a-SiO2 surface at a coverage of 4.1 F nm⁻², etch step (*O)SiF3 + ClF3(g) → *OClF2 + SiF4(g) (ClF3 breaking the last Si-O back bond; once the site has reacted with 2 HF), Si site, reactant r(Si-F) = 1.56, 1.57, 1.57 Å and r(Si-O) = 1.60 Å, rupture of the 1.60 Å bond, A_cell = 1.45 nm² by RPBE//r2SCAN+rVV10 (remark: not checked against measurements; one patch of a glass that a learned potential made; one site of one small amorphous model; the surface is metastable, as it has a lower form) → ΔE_ads prior to reaction (< 0 when bound) -0.09 eV, energy of the separated products relative to the separated reactants 0.30 eV, ΔE_rxn (separated reactants → separated products, best site found) -0.51 eV, E(adsorbed products) − E(separated reactants) 0.45 eV
amorphous In-Ga-Zn-O (In:Ga:Zn = 10:1:1), O atom (bonded to 3 In; 2.60 Å from the defect) at interstitial H (charge +1; as a hydroxyl; nearest metals In at 2.7 Å, In at 2.7 Å, In at 2.7 Å, In at 3.2 Å and In at 3.2 Å) by DFT (r2SCAN) (remark: not checked against measurements; a learned potential made the glass; the structure isn't a minimum in HSE06; without the cell's charged background, about 0.2 eV higher per unit of positive charge; with the core hole its sign may differ) → initial-state contribution to the O 1s binding energy shift from the average over O atoms in the defect-free film -0.36 eV, initial-state contribution to the O 1s binding energy shift, referenced to the same atom with no defect present 0.09 eV
InGaZnO4 in the amorphous state, O atom (bonded to 1 In and 2 Ga; 3.24 Å from the defect) at interstitial H (charge +1; as a hydroxyl; nearest metals Ga at 2.6 Å, In at 2.7 Å, In at 2.7 Å, Ga at 3.0 Å and Zn at 3.4 Å) by LAK on r2SCAN geometries (remark: such values missed their lab check; a learned potential made the glass; includes a lasting rearrangement of the glass) → nuclear quadrupole coupling constant C_Q of ¹⁷O 5.58 MHz
wurtzite-phase Al0.86Sc0.14N (0001) layer between two grounded Co (0001) contacts, 8 cation planes thick, ordered alloy with zigzag chains of the rarer cation, hcp Co strained to fit the film, abrupt single-domain model, at the interface that the polarization points toward by r2SCAN+rVV10 (remark: not checked against measurements; an electrode reconstructed) → N_contacts/A for Sc(film)–Co(electrode) 11.5 per nm², d_min(Sc_film–Co_electrode) 2.56 Å, mean contact distance between the film's scandium and the electrode's cobalt atoms 3.24 Å, N_contacts/A for Al(film)–Co(electrode) 26.3 per nm², d_min(Al_film–Co_electrode) 2.59 Å, mean contact distance between the film's aluminum and the electrode's cobalt atoms 2.77 Å
bare Cu(100), C atom (bonded to 3 C and Ru) of intact adsorbed Ru(EtCp)2, coverage 0.99 per nm² by r2SCAN+rVV10 (remark: partly dissociated, with a bond stretched by over 18%) → length of the shortest carbon–carbon bond 1.42 Å, longest C–C bond length 1.49 Å, C–Ru bond length 2.22 Å, z − z(top heavy atom of the adsorbate-free surface) 3.3 Å
IrSi (space group Pnma), dissolved Al, rich limits set by the pure elements or spontaneous vacancies, ignoring other compounds by optB86b-vdW on r2SCAN geometries (remark: the same calculation in r2SCAN missed its lab check) → activation energy for Si-vacancy-mediated diffusion at equilibrium under Ir-rich conditions, referenced to the most stable site 3.19 eV, Si-rich equilibrium activation enthalpy of diffusion via V_Si, with its most stable site as the zero of energy 5.68 eV
indium gallium oxide (amorphous, 2 In per 1 Ga), Ga atom (bonded to 5 O; 3.32 Å from the defect) at an O vacancy (charge 0; the missing O was bonded to 2 In and 1 Ga; nearest metals Ga at 1.5 Å, In at 1.9 Å, In at 2.4 Å, In at 3.2 Å and Ga at 3.3 Å) by DFT (r2SCAN) (remark: not checked against measurements; a learned potential made the glass; with the core hole its sign may differ) → initial-state contribution to the Ga 1s binding energy shift from the average over Ga atoms in the defect-free film 0.13 eV, initial-state contribution to the Ga 1s binding energy shift, referenced to the same atom with no defect present -0.13 eV
titanium nitride (TiN) (space group Fm-3m), B randomly substituted for N, mean over directions with stationary atoms, defect-to-lattice-site ratio 2.9:100, or 6% of the nitrogen positions by r2SCAN + Kubo-Greenwood on PBEsol geometries → ρ_res 5.0 μΩ-cm, ratio of residual resistivity ρ_0 to defect content 1.7 μΩ cm per % of sites